Compound & Symmetry & Functional & Crystal density [g cm⁻³] & Formation energy with respect to competing phases [meV atom⁻¹] & Cohesive energy (E_coh) [eV atom⁻¹] & D(E_F) [per eV per atom] \\
\hline
Y4Al2N & I4/mmm, tetragonal & r2SCAN+rVV10 & 4.15 & 158 & 5.00 & 0.56 \\
SrRh6Si4 & P-6m2, hexagonal & DFT-r2SCAN & 8.39 & -17 & 5.74 & 0.31 \\